CoSi<sub>2</sub>(111) (bare, Si-Co-Si termination), Si atom (in F3Si; bonded to 3 F, and to Co of the surface) of reacted SiF4 (split into F3Si (on Co) and F (on Si)), coverage 0.91 per nm²; PBEsol ΔSCF on r2SCAN+rVV10 geometries (remark: its lab check passed, but had no case like this; other products may be lower); Si 2p3/2 core-electron binding energy (CEBE) from E<sub>F</sub> on a scale anchored to one measured line: 101.40 eV; Si 2p3/2 BE shift from the substrate signal: 1.82 eV
(101)-oriented α-cristobalite SiO<sub>2</sub> with 4.9 × 10¹⁴ surface F atoms/cm², surface Si atom (bonded to F and 3 O, and to N of the adsorbate; 1.2 Å below the adsorbate-free surface's top heavy atom) beside intact adsorbed SiMe3(NMe2), coverage 0.61 per nm²; PBEsol ΔSCF on r2SCAN+rVV10 geometries (remark: its lab check passed, but had no case like this); E<sub>B</sub>(Si 2p3/2) (adsorbate-free surface E<sub>vac</sub> = 0, calibrated to one experimental line): 109.20 eV; Si 2p3/2 BE shift from the substrate signal: -0.31 eV
Cl–Si(100)(2×1) with one Si–Cl bond per dimer atom, surface Si atom (bonded to 3 Si, and to Br of the adsorbate; 1.9 Å below the adsorbate-free surface's top heavy atom) beside reacted HfBr4 (split into Br3ClHf (with Cl from the slab, with no bond to the surface) and Br (on Si)), coverage 0.85 per nm²; PBEsol ΔSCF on r2SCAN+rVV10 geometries (remark: its lab check passed, but had no case like this; other products may be lower); E<sub>B</sub>(Si 2p3/2) (adsorbate-free surface E<sub>vac</sub> = 0, calibrated to one experimental line): 105.70 eV; Si 2p3/2 BE shift from the substrate signal: 0.69 eV
amorphous Si3N4 with 4.3 F and 4.3 NH per nm², surface Si atom (bonded to F and 2 N, and to O of the adsorbate; 0.7 Å below the adsorbate-free surface's top heavy atom) beside reacted H2O (split into OH (on Si) and H (on N)), coverage 0.86 per nm²; r2SCAN ΔSCF on r2SCAN+rVV10 geometries (remark: its lab check passed, but had no case like this; one small patch, and a learned potential made the glass; the surface is metastable, as it has a lower form; other products may be lower); E<sub>B</sub>(Si 2p3/2) (adsorbate-free surface E<sub>vac</sub> = 0, calibrated to one experimental line): 108.26 eV; Si 2p3/2 BE shift from the substrate signal: 1.24 eV; Si 2p3/2 core-level shift excluding final-state screening, relative to the same line of the substrate: 0.56 eV; Si 2p3/2 final-state shift vs. the substrate line: 0.68 eV
bare TiN (100) substrate, Si atom (bonded to 3 Cl, and to Ti of the surface) of intact adsorbed Si2Cl6, coverage 0.86 per nm²; r2SCAN ΔSCF on r2SCAN+rVV10 geometries (remark: its lab check passed, but had no case like this; partly dissociated, with a bond stretched by over 18%); Si 2p3/2 core-electron binding energy (CEBE) from E<sub>F</sub> on a scale anchored to one measured line: 101.70 eV
clean NiSi(010) surface (indexed in Pnma with b as the shortest axis), surface Si atom (bonded to H, 4 Ni and Si; 0.1 Å above the adsorbate-free surface's top heavy atom) beside reacted GeH4 (split into GeH3 (on Ni and Si) and H (on Si)), coverage 0.89 per nm²; PBEsol ΔSCF on r2SCAN+rVV10 geometries (remark: its lab check passed, but had no case like this; the thin slab distorts; the surface is metastable, as it has a lower form; other products may be lower); Si 2p3/2 core-electron binding energy (CEBE) from E<sub>F</sub> on a scale anchored to one measured line: 99.36 eV; Si 2p3/2 BE shift from the substrate signal: -0.40 eV
bare (0001)-oriented ruthenium surface, Si atom (in C3H7Cl2Si; bonded to C and 2 Cl, and to Ru of the surface) of reacted Si(nPr)Cl3 (split into C3H7Cl2Si (on Ru) and Cl (on Ru)), coverage 0.99 per nm²; RPBE ΔSCF on r2SCAN+rVV10 geometries (remark: its lab check passed, but had no case like this; other products may be lower); Si 2p3/2 core-electron binding energy (CEBE) from E<sub>F</sub> on a scale anchored to one measured line: 100.76 eV
bare (110)-oriented tungsten surface, Si atom (in C3H7Si; bonded to C, and to 4 W of the surface) of reacted Si(nPr)Cl3 (split into C3H7Si (on W) and 3 × Cl (on W)), coverage 0.88 per nm²; PBEsol ΔSCF on r2SCAN+rVV10 geometries (remark: its lab check passed, but had no case like this; other products may be lower); Si 2p3/2 core-electron binding energy (CEBE) from E<sub>F</sub> on a scale anchored to one measured line: 98.90 eV
clean, dimerized Si<sub>0.5</sub>Ge<sub>0.5</sub>(100) with p(2x2) dimer buckling, surface Si atom (bonded to 2 Si, and to O of the adsorbate; 0.6 Å below the adsorbate-free surface's top heavy atom) beside reacted MoO2Cl2 (split into ClMoO2 (on Ge and Si) and Cl (on Si)), coverage 0.82 per nm²; r2SCAN ΔSCF on r2SCAN+rVV10 geometries (remark: its lab check passed, but had no case like this; one random arrangement of the alloy; other products may be lower); E<sub>B</sub>(Si 2p3/2) (adsorbate-free surface E<sub>vac</sub> = 0, calibrated to one experimental line): 105.25 eV; Si 2p3/2 BE shift from the substrate signal: 1.04 eV; Si 2p3/2 core-level shift excluding final-state screening, relative to the same line of the substrate: 0.77 eV; Si 2p3/2 final-state shift vs. the substrate line: 0.27 eV